orthorhombic ordered PtGe0.5Si0.5(100) surface (space group Pmma, #51), 9.8 Å film | r²SCAN+rVV10 | workfunction: 4.91 eV
cubic scandium carbide Sc4C3 (space group I-43d, #220), As at the Sc position, 1 in 16 | DFT-PBEsol | substitution energy: 2.48 eV